Task: estimate the LAK on r²SCAN geometries result for an O atom (bonded to 4 Zn; 2.69 Å from the defect) at an O vacancy holding one H (charge +1; as H on metal; the missing O was bonded to 1 Ga and 3 Zn; nearest metals Ga at 1.8 Å, Zn at 2.1 Å, Zn at 2.6 Å, Zn at 2.8 Å and Ga at 3.2 Å) in amorphous Ga-Zn-O with Ga:Zn = 1:5 (remark: such values missed their lab check; a learned potential made the glass).
Answer: quadrupole coupling C_Q of ¹⁷O -2.88 MHz

Task: estimate the r2SCAN result for the recoil ejection of HfCl from the surface of hydroxylated monoclinic HfO2(001), with 7.6 bridging OH per nm², then modified (OH replaced by Cl: 5.7 per nm²) (outward normal kick, whole HfCl moiety with shared ligands, anchored by 4 Hf-O, 1 Hf-Cl and 1 Cl-Hf bonds, Hf 2.52 Å below the highest atom, 1.06 nm² cell, 0 K).
Answer: mean length of its Hf-O bonds to the surface (before the kick) 2.06 Å, length of its Hf-Cl bond to the surface (before the kick) 2.66 Å, length of its Cl-Hf bond to the surface (before the kick) 2.81 Å, Hf-Cl bond length within the group (before the kick) 2.46 Å, total Bader charge of the group (before the kick) 1.87 e and Bader charge of the kicked Hf (before the kick) 2.53 e

Q: What does r²SCAN+rVV10 give for a tetragonal P4mm PbTiO3(001) slab between two Co-terminated CoAl(001) contacts held at the same potential (film 16 cation planes thick, bottom/top terminal layers TiO2/PbO, CsCl-type CoAl electrodes adopting the film's in-plane lattice parameter, abrupt, single-domain, polarization directed toward the upper interface) (remark: not checked against measurements; carriers spilled into the film in r2SCAN+rVV10, so barriers and fields reflect a pinned band edge, not the interface)?
A: The out-of-plane electric field in the film (negative if it opposes the polarization) is -3.5 MV/cm.

Q: What does transition-state theory on HSE06-D3(BJ)//r²SCAN+rVV10 give for the reaction CH3* + H* → CH4(g) (recombinative desorption) at two bonded surface atoms (Al-CH3 and Sb-H) on otherwise uncovered (110) surface of AlSb (surface supercell of 1.61 nm²) (remark: r2SCAN+rVV10 missed its lab check on barriers)?
A: The log10 of the rate constant of crossing the barrier in s⁻¹ (400 °C) is 3.1, the log10 of the rate constant of crossing the barrier in s⁻¹ (550 °C) is 4.9 and the log10 of the rate constant of crossing the barrier in s⁻¹ (700 °C) is 6.1.